Simulation summary

| compound | system | method | result |
|---|---|---|---|
| first intermediate in the aqueous oxidation of the Al-Sb bond of Al(OH)2(H2O)-SbH2 (a cluster model of AlSb) by H2O2 | 3 further explicit waters, etchant at 1 mol/L, multistep oxidation; at this point: with the bond whole and a new group other than water on the metal | ωB97M-V/SMD//B3LYP-D4 | Al-Sb Wiberg bond order (bond to the leaving group) 0.83; IAO partial charge of the central Al 1.20 e; IAO charge q(Sb) of the leaving atom -0.11 e |
| TS1 structure for attack of HBr on Al(OH)<sub>2</sub>(H<sub>2</sub>O)-SbH<sub>2</sub> (a molecular model of AlSb) leading to Al–Sb cleavage in water | 3 further explicit waters, etchant at 1 mol/L, its parts already together, a path on which the metal first binds the new group; at this point: Al-Br forms | ωB97M-V/SMD//B3LYP-D4 | Al-Sb Wiberg bond order (bond to the leaving group) 0.92; IAO partial charge of the central Al 1.13 e; IAO charge q(Sb) of the leaving atom -0.02 e; Wiberg bond order (WBO) of the forming aluminum–bromine bond 0.31 |